| Compound | Symmetry | System | Theory | Result |
|---|---|---|---|---|
| potassium fluoride | Fm-3m | +2.4% (001) biaxial strain, out-of-plane dimension fixed | r²SCAN | total energy per atom referenced to zero strain 4.420 meV/atom; average in-plane normal stress (+ tensile, − compressive) 1.882 GPa |
| paraelectric LN | R-3c | -3% equibiaxial strain in (0001) | GGA-PBEsol | total energy per atom referenced to zero strain 19.00 meV/atom; average in-plane normal stress (+ tensile, − compressive) -9.609 GPa |
| Al2AsSb | R3m | +2.4% shear strain between [0001] and [1-100] | GGA-PBE | total energy per atom referenced to zero strain 1.396 meV/atom; σ_shear 0.691 GPa |
| D022 titanium trialuminide | - | under uniaxial strain of -2.4% in the [110] direction, other dimensions fixed | PET-OMat-S (machine-learned potential) | total energy per atom referenced to zero strain 7.477 meV/atom; stress along the uniaxial loading direction (positive for tension) -6.636 GPa |
| MgTi4O8 (magnesium titanium oxide) | R-3m | +1% equibiaxial strain in (0001) | MACE-MPA-0 (machine-learned potential) | total energy per atom referenced to zero strain 2.200 meV/atom; average in-plane normal stress (+ tensile, − compressive) 3.003 GPa |
| YScSi2O7 | C2 | -1% axial strain in the [100] direction | PET-MAD-S 1.6 (machine-learned potential) | total energy per atom referenced to zero strain 0.886 meV/atom; stress along the uniaxial loading direction (positive for tension) -2.323 GPa |
| PtPdNi2Si4 (platinum palladium nickel silicide) | Pm | -2% equibiaxial strain in (001) | MACE-MPA-0 (machine-learned potential) | total energy per atom referenced to zero strain 8.129 meV/atom; average in-plane normal stress (+ tensile, − compressive) -4.912 GPa |
| MoSeTe | - | two-dimensional (2D) nanosheet, uniaxial ΔL/L0 = +1.5% along the in-plane direction orthogonal to a shortest lattice vector | GGA-PBEsol | total energy per atom referenced to zero strain 2.209 meV/atom; uniaxial stress (tension positive) 1.386 N/m |